{"compound": "V4Mo3", "space_group": "R-3m", "method": "GGA-PBEsol", "mean density of states in a window of roughly ±0.4 eV centred on E_F [states/eV per atom]": 0.930}
{"compound": "orthorhombic Sr₂TaNO₃", "space_group": "Cmcm", "method": "PBE0-1/3", "theoretical band gap [eV]": 3.28}
{"compound": "orthorhombic Ta₄TiC₅", "space_group": "Immm", "system": "(001)-oriented surface, slab thickness = 7.8 Å", "method": "GGA-PBEsol", "electron work function [eV]": 4.12}
{"compound": "tetragonal Co₂NiCu", "space_group": "I4̄m2", "system": "(100)-oriented surface, slab thickness = 3.5 Å", "method": "HSE12s", "remark": "doubtful: the run may have ended in a false, metastable or unconverged electronic or spin state", "electron work function [eV]": 4.21}
{"compound": "tetragonal Ag₂AuVS₄", "space_group": "I4̄2m", "system": "(100)-oriented surface, slab thickness = 11.1 Å", "method": "HSE", "ionization potential [eV]": 6.46}
{"compound": "HfNb2TiO8", "space_group": "Pm", "system": "Se substituting for O (site 1 of 8), 1 in 16", "method": "mBEEF", "remark": "doubtful: it includes the strain energy of another functional's geometry", "substitutional energy [eV]": 3.37}
{"compound": "orthorhombic WPt₆Cu₅", "space_group": "Cmmm", "method": "SevenNet-l3i5 (machine-learned potential)", "ΔH_f [eV per atom]": -0.21}
{"compound": "Al6As5P", "space_group": "Cm", "method": "DFT-LDA", "average volume per atom [Å³ per atom]": 22.0}
{"compound": "HfNi6Si4", "space_group": "P-6m2", "method": "r²SCAN", "remark": "doubtful: the average over energy may be far from the value at the Fermi level itself, and can even change the other way", "mean density of states in a window of roughly ±0.4 eV centred on E_F [states/eV per atom]": 0.454}
{"compound": "V2MoRu", "space_group": "P4/mmm", "system": "neutral V vacancy, 32-atom cell, from the pure elements", "method": "HSE", "remark": "doubtful: it includes the strain energy of another functional's geometry", "E_form [eV]": 3.91}
{"compound": "Nb2RuAl3", "space_group": "P63/mmc", "system": "(10-10) surface, 4.5 Å film", "method": "MGGAC", "mean density of states in a window of roughly ±0.2 eV centred on E_F [states/eV per atom]": 0.454}
{"compound": "NbRh2Al3", "system": "(110) film, about 8 Å thick (on the ordered crystal's own axes), with Ti for the outermost Al", "method": "GGA-PBEsol", "mean density of states in a window of roughly ±0.2 eV centred on E_F [states/eV per atom]": 0.745}
{"compound": "tetragonal Mg₂Ru₂Sn", "space_group": "P4/mbm", "method": "MACE-MPA-0 (machine-learned potential)", "remark": "without LO-TO splitting", "top zone-centre optical mode [cm⁻¹]": 250}
{"compound": "tetragonal Ti₂IrCo₂PtAl₂", "space_group": "P4̄m2", "system": "neutral Co antisite on the Al site (CoAl), 32-atom supercell, elemental reference states", "method": "r²SCAN", "remark": "doubtful", "E_form [eV]": 2.06}
{"compound": "monoclinic LiH₃NI", "space_group": "P2₁", "system": "neutral vacant H site (VH) (site 2 of 3), simulation box of 48 atoms", "method": "rVV10", "total spin magnetic moment of the cell [μ_B]": 1, "largest atomic spin magnetic moment [μ_B]": 0.286}
{"compound": "monoclinic Ta₂PdS₆", "space_group": "C2/m", "system": "Ta-site vanadium, 16.7% V doping", "method": "r2SCAN+D3(BJ)", "mean density of states in a window of roughly ±0.4 eV centred on E_F [states/eV per atom]": 0.140}